DFT results

rock-salt CaO in Fm-3m
functional: HSE06
net magnetic moment μ: 0.00 μ_B/atom

FeOCl-type TiNBr
functional: HSE06+D3
net magnetic moment μ: 0.00 μ_B/atom

monoclinic Sc3SiTe2 in C2/m, monoclinic
functional: r2SCAN, for the best-conducting or the mean polarisation
lowest plasmon energy (best-conducting or mean polarization): 0.86 eV

monoclinic ReSrN3 in C2/c, monoclinic
functional: an optimally tuned hybrid (PBE-based)
tuned short-range exact-exchange admixture: 16.2 %
mean-square spread of the Wannier orbital chosen for optimal tuning: 1.92 Å²

tetragonal ordered MgTe0.8S0.2 in I-4, tetragonal, temperature: 900, bands: hse06, carriers: electrons, doping: 19
functional: strained cells' levels (r2SCAN, without spin-orbit coupling)
electron deformation potential: 3.1 eV

monoclinic ordered Hg0.5Cd0.5O in C2/m, monoclinic
functional: r2SCAN
formation energy from the elements: -0.85 eV/atom

trigonal ZrY2N3 in P-3m1, trigonal
functional: r2SCAN, quasi-harmonic to first order
direction-averaged linear expansion coefficient αL(300 K) computed with the r2SCAN functional: 7.5 10⁻⁶/K
mean αL (r²SCAN, 300–1000 K): 8.6 10⁻⁶/K
average Grüneisen parameter at 300 K (r2SCAN): 1.77
thermal pressure coefficient αK_T at 300 K calculated with r²SCAN: 4.37 MPa/K

tetragonal InMoHf2 in P4/mmm, tetragonal
functional: the bands' velocities (r2SCAN, with PBEsol's spin-orbit correction)
r²SCAN intraband plasma frequency with spin-orbit coupling correction, if any: 3.89 eV

hexagonal AlB2 in P6/mmm, hexagonal
functional: r2SCAN
degree of cancellation of the positive thermal expansivity contribution by negative-γ phonon modes at T = 300 K (r2SCAN meta-GGA): 0.00 %
direction-averaged CLTE at 300 K (full QHA with r2SCAN): 10.8 10⁻⁶/K

tetragonal Al2Cu3Pd4 in I4/mmm, tetragonal
functional: r2SCAN
net magnetic moment μ: 0.00 μ_B/atom

rhombohedral Co2Fe2MnTi3 in R-3m, rhombohedral
functional: r2SCAN
calculated bandgap: 0.00 eV

orthorhombic NiSi in Pmmn, orthorhombic
functional: r2SCAN
electron-phonon resistivity at 300 K along the direction of highest conductivity: 7.14 μΩ cm

rhombohedral ordered ZnTe0.25Se0.75 in R3m, rhombohedral
functional: phonons at Γ and the response to a field (r2SCAN+rVV10)
static relative permittivity supplied to AMSET: 9.8
effective polar optical phonon energy ħω_po: 29 meV

cubic WNb3 in Fm-3m, cubic
functional: r2SCAN
formation energy from the elements: -0.02 eV/atom

trigonal Ta2NiBa3O9 in P-3m1, trigonal
functional: r2SCAN
shear modulus: 86 GPa
modulus of elasticity: 218 GPa

orthorhombic Sc5PS4 in Immm, orthorhombic
functional: PBEsol
intrinsic resistivity at 300 K: 22.0 μΩ cm

orthorhombic SnGa4O7 in Pmn2_1, orthorhombic, temperature: 300
functional: Boltzmann equation in PET-MAD, on a structure that the potential relaxed and DFT didn't
mean lattice thermal conductivity κL at 300 K (BTE, machine learning potential): 3.62 W/m-K
BTE-calculated κ_latt in the direction of easiest heat flow at 300 K (ML interatomic potential): 3.78 W/m-K
phonon thermal conductivity κph in the direction where it is lowest, from the Boltzmann equation with an ML potential at 300 K: 3.46 W/m-K
highest-to-lowest directional ratio of lattice thermal conductivity κl at 300 K obtained by solving the BTE with a machine learning potential (MLP): 1.09
average lattice thermal conductivity without isotope scattering at 300 K from the Boltzmann transport equation with a machine-learned interatomic potential: 3.64 W/m-K
mean relative phonon linewidth at 300 K (BTE, machine-learning potential): 1.60 %

monoclinic ordered Hf0.5Zr0.5O2 in P2_1/c, monoclinic
functional: r2SCAN
density: 7.27 g/cm³
E_hull (compound itself excluded from the hull): 52 meV per atom
cohesive energy per atom: 7.62 eV/atom

orthorhombic Sb2Te3 in Pnma, orthorhombic, temperature: 600, bands: hse06, carriers: electrons, doping: 19
functional: strained cells' stresses (r2SCAN+rVV10)
longitudinal elastic stiffness given to AMSET: 36 GPa

cubic InTiNi2 in Fm-3m, cubic
functional: r2SCAN
shear modulus: 52 GPa
modulus of elasticity: 141 GPa

monoclinic Ga4Tb3Pr2 in P2_1/c, monoclinic
functional: r2SCAN+rVV10
Ep,mid/Ep,max of the three principal plasma energies: 0.96
total solar absorptance of a smooth, flat surface: 46 %
T_vis (daylight, 10 nm thick film): 42 %
−ε1/ε2 at 633 nm: 0.42
spectral reflectance at 633 nm: 56 %
polarization contrast in reflectance at 633 nm: 12 points

monoclinic NiZr2As in P2_1/m, monoclinic
functional: isotropic Eliashberg theory in r2SCAN
isotropic Eliashberg Tc: 0.1 K

Sc5Bi4Se in I4/mmm
functional: r2SCAN
bulk modulus B0: 66 GPa

monoclinic ZrCd2O4 in C2/m, monoclinic
functional: r2SCAN
bulk modulus B0: 88 GPa

α-MnSO4, temperature: 300
functional: HSE06
remark: without scattering by spins
κph at 300 K along the most thermally conductive direction, from the BTE at the HSE06 level: 3.44 W/m-K
directionally averaged lattice thermal conductivity κL of the isotopically pure crystal at 300 K from the HSE06 phonon BTE: 2.81 W/m-K
300 K lattice thermal conductivity (LTC) along a from the Peierls–Boltzmann equation using HSE06: 3.44 W/m-K
HSE06-BTE κl ∥ b at 300 K: 2.52 W/m-K
κL along c at 300 K (HSE06, phonon BTE): 2.46 W/m-K

tetragonal Al8Ag in I4/mmm, tetragonal
functional: r2SCAN
net magnetic moment μ: 0.00 μ_B/atom

rhombohedral HfSc8N6 in R-3, rhombohedral
functional: r2SCAN
density: 4.88 g/cm³
E_hull (compound itself excluded from the hull): 29 meV per atom
cohesive energy per atom: 6.22 eV/atom
N(EF): 0.33 per eV per atom

monoclinic ordered ZnSnAs0.5P1.5 in C2, monoclinic
functional: r2SCAN
formation energy from the elements: -0.27 eV/atom

orthorhombic InPd2 in Pnma, orthorhombic
functional: r2SCAN
cell volume per atom: 16.5 Å3/atom

Pd4Cu3 in C2/m, (31-1) surface
functional: r2SCAN
E_vac − EF: 5.02 eV

MgGeO3 ilmenite
functional: r2SCAN
shear modulus: 108 GPa
modulus of elasticity: 271 GPa

rhombohedral ZrHfCN in R3m, rhombohedral
functional: r2SCAN
net magnetic moment μ: 0.00 μ_B/atom